- GeI₂ in P6₃mc, nanosheet, 2-layer slab: MS0 IP 6.0 eV
- Al₂GaN₃(100) in I4̄m2, slab thickness = 4.7 Å: HISS IP 6.4 eV
- InMnI3, (110) film, about 8 Å thick (on the ordered crystal's own axes), with Br for the outermost I: HSE06 IP 6.3 eV
- CdS₃Se₂Zn₄(100) in I4̄m2, slab thickness = 5.9 Å: PBEsol IP 5.5 eV
- CSi₆Sn(010) in Cm, slab thickness = 7.3 Å: TM IP 4.6 eV
- CoF₁₂Sb₂ in P1̄, nanosheet, number of layers: 1: r²SCAN+rVV10 IP 8.3 eV
- pyrite-type O₂Zn(110), slab thickness = 5.2 Å: PBEsol IP 5.2 eV
- AsSeY(010) in Pnma, slab thickness = 7.7 Å: HSE12s IP 5.3 eV
- AgFO, (010) thin film, around 10 Å in thickness, indices relative to the ordered structure's axes, outermost Ag exchanged for Au: vdW-DF-cx IP 5.8 eV
- BiCuO₂(010) in C2/m, slab thickness = 9.0 Å: PBEsol IP 4.2 eV
- ordered InP₀.₂₅Sb₀.₇₅(112̄0) in R3m, slab thickness = 6.7 Å: PBEsol IP 4.8 eV
- CuSnSbSe3 in P21/m, (010) surface, 8.0 Å film: PBEsol IP 4.9 eV
- Li₂Na₂PbSb₂, (101̄1) thin film, around 8 Å in thickness, indices relative to the ordered structure's axes, outermost Li exchanged for Ag: PBEsol IP 4.0 eV
- ordered LaP₀.₂As₀.₈(010) in Immm, slab thickness = 6.1 Å: r2SCAN IP 3.7 eV
- Mg₂N₃Ta(010) in C2/m, slab thickness = 9.2 Å: PBEsol IP 4.6 eV
- As₂In₃P(100) in I4̄m2, slab thickness = 6.4 Å: r2SCAN IP 5.2 eV
- Ga₂MgN₄Si(100) in I4̄2m, slab thickness = 6.8 Å: r2SCAN IP 6.0 eV
- Au₂ORb₄(010) in C2/m, slab thickness = 4.3 Å: PBEsol IP 2.4 eV
- Sr3Al2Ge4 in C2/m, (110) surface, 3.9 Å film: r2SCAN IP 2.9 eV
- CdMgSSe(100) in Pmn2₁, slab thickness = 6.2 Å: r²SCAN+rVV10 IP 6.2 eV
- Li₂O₄PbRb₂(010) in C2/m, slab thickness = 6.9 Å: LDA IP 4.3 eV
- AsKRb₂(0001) in P6₃/mmc, slab thickness = 10.7 Å: r2SCAN IP 1.9 eV
- BiSb₂ScSe₆ in Cm, nanosheet, 2-layer slab: r²SCAN+D3(BJ) (remark: doubtful) IP 4.9 eV
- BrSbSr₂(112̄0) in R3̄m, slab thickness = 7.1 Å: r2SCAN IP 3.6 eV